Simulation summary

Within r2SCAN+rVV10, the band of the symmetric N-H stretch of hydrogen-bonded NH2 bonded to Si (6 modes per cell) on β-Si3N4(10-10) with NH2 and NH coverages of 4.5 and 4.5 nm⁻² (1.3 nm² supercell) (remark: such values missed their lab check in r2SCAN+rVV10) is found to have an intensity-weighted mean harmonic frequency of 3420 cm^-1 and a harmonic frequency with H replaced by D of 2477 cm^-1.
Within r2SCAN+rVV10, a gain peak (mostly the Mo-O stretch of O bonded to Mo) in the infrared difference spectrum (after less before, reacting groups only, field normal to the surface, 20 cm-1 line width) of the step MoO2Cl2 → MoO2Cl* + Cl* on bare Si(100), with buckled dimers (p(2×2)) (1.2 nm² cell) (remark: the product may have lower forms) is found to have a harmonic frequency of 1026 cm^-1.
The band of the rock of CH3 bonded to N (mixed with the antisymmetric N-C stretch of CH3 bonded to N; the 4th highest in wavenumber of 4 such; one mode per cell) at the reacting site after the step O-H* + SiMe2(NMe2)2 → O-SiMe2(NMe2)* + HNMe2 on OH-terminated α-cristobalite SiO2(101) with 4.9 single Si-OH groups per nm² (1.6 nm² supercell) was studied in GGA-PBEsol (remark: such values missed their lab check in r2SCAN+rVV10; the product may have lower forms), where its harmonic frequency equals 1034 cm^-1.
Within r²SCAN, substitutional C on the O site complexed with substitutional Lu on the Hf site in m-hafnium oxide (charge 0, at a 3-fold site of O, C1 symmetry, local vibrational mode: the only one) (remark: its lab check passed, but had no case like this) is found to have a harmonic vibrational frequency of 875 cm^-1, a harmonic vibrational wavenumber after ¹²C → ¹³C isotopic substitution of the defect's C of 851 cm^-1 and a harmonic frequency ω with an O atom 1.48 Å away from the defect's C labeled as ¹⁸O instead of ¹⁶O of 866 cm^-1.